DFT results

When the elementary step CoCl2* → CoCl* + Cl* on the Si termination of CoSi2(111) at 10.8 nm⁻² H precoverage (simulation cell of 1.12 nm² in the surface plane) is calculated with rev-vdW-DF2, the Co-Cl distance in the transition state (breaking bond) is 2.83 Å, the magnitude of the transition state's imaginary frequency (rigid slab) is 99 cm-1, the net Bader charge on the adsorbate in the transition state is -1.13 e and the zero-point correction to the forward barrier is -0.01 eV.